First-principles data

Calculations on Mg2Cd3SeTe4 in R3m ((10-10) in-plane biaxial strain of +1.6%) with r2SCAN yield a volume of 33.8 Å³/atom.
Calculations on KMgCuSe2 in P2/c with LDA yield a volume of 24.0 Å³/atom.
With PBEsol, we obtain for LaGdGa2Al6 in Amm2 a volume of 19.7 Å³/atom.
With r2SCAN, we obtain for Rb2SnTeO6 in R3 a volume of 16.7 Å³/atom.
With HSE06, we obtain for NaBiHf2O6 in Imm2 (+2% strain applied along the [001] axis) a volume of 13.4 Å³/atom.
Calculations on RuPt5 in Cmmm with HSE06 yield a volume of 14.8 Å³/atom.
Calculations on Ag2ZnHfTe4 in I-4 with PBEsol yield a volume of 30.9 Å³/atom.
Calculations on MoSi2-type Cr2Al (+2% strain applied along the [100] axis) with HSE06 yield a volume of 12.3 Å³/atom.